Computed values

## trigonal WMoCrC<sub>3</sub> in P3m1, no. 156, (11-20) facet, d<sub>slab</sub> = 5.7 Å
HSEsol results
work function: 4.54 eV

## Ag5In3 in P3m1
r²SCAN results
lattice constant a: 3.110 Å
lattice constant c: 19.14 Å